First-principles data

near-interfacial Ga_i defect in an a-HfO2/a-InGaZn4O7 stack, 4.0 Å into the amorphous InGaZn4O7 from interface 2, bonded to 5 O at charge +3 | DFT-r2SCAN (remark: one site in one model; shallow levels aren't counted; includes a wider rearrangement of the stack) | only stable charge state within the gap of amorphous InGaZn4O7 3 e